Simulation summary

[r2SCAN+rVV10] Au1 Pt1 Se4 in C2/m, monoclinic: unscreened plasma frequency = 4.78 eV, rms electron group velocity at EF = 7.54 ×10⁵ m/s, ρλ = 17.1 ×10⁻¹⁶ Ω m², ωp,min = 2.53 eV, ωp,max = 5.85 eV, ρλ along the most favorable axis = 12.0 ×10⁻¹⁶ Ω m²
[HSE06] C12H12Cu3N8 in P-1: theoretical energy band gap = 3.0 eV